DFT results

* monoclinic zirconium dioxide (P21/c, #14), tellurium substitutional on oxygen, charge +1, spin 1/2, on the O site with 3 Zr at a mean 2.09 Å, about C1 symmetry, nucleus: O with 3 Zr at 2.05 to 2.18 Å, 3.24 Å from the atom with the most spin: r2SCAN on HSE06 geometries (remark: this charge is never the stable one) ¹⁷O CQ -0.70 MHz, local spin population from Voronoi analysis 0.027 electrons
* hydroxylated α-cristobalite SiO2(101) (single silanols, 4.9 OH/nm²), band of the bend of OH bonded to Zn (one mode per cell) at the reacting site before the step Zn-O-H* + Hf(NMe2)4 → Zn-O-Hf(NMe2)3* + HNMe2 (earlier: ZnMe2 binds at O-H and loses Me as CH4, then H2O replaces the grafted group's Me with OH, releasing CH4), 1.6 nm² cell: r2SCAN+rVV10 (remark: not checked against measurements) integrated IR absorption intensity per cell, polarised along the surface normal 22 km/mol